Calculations on Pb2SnHfO6 (space group P4/mmm) with GGA-PBEsol yield a formation energy of -2.05 eV/atom.